Simulation summary

Task: estimate the harmonic transition-state theory on optB88-vdW//rev-vdW-DF2 result for the reaction Mo(CH2CHCH2)Cp(CO)2* → Mo(cyclo[CCHCHCHCH])(CH2CHCH2)(CO)2* + H* on Mo(110) precovered with 1.1 (Cp) per nm² (1.75 nm² cell) (remark: the same calculation in rev-vdW-DF2 missed its lab check on clean surfaces' barriers; may be too fast, as any rise to the separated fragments isn't counted).
Answer: base-10 logarithm of the reaction probability per incident gas molecule at 300 °C, if not blocked by the layer 0.0

Q: What does harmonic transition-state theory on rev-vdW-DF2 give for the reaction Ru(C2H5)Cp(CO)2* → Ru(cyclo[CCHCHCHCH])(C2H5)(CO)2* + H* on Ru(0001) precovered with 10.1 O per nm² (slab cell with a surface area of 1.59 nm²) (remark: this method missed its lab check on clean surfaces' barriers; any barrier to entering the layer is left out; may be too fast, as any rise to the separated fragments isn't counted)?
A: The base-10 logarithm of the reaction probability per incident gas molecule at 300 °C, if not blocked by the layer is -4.4.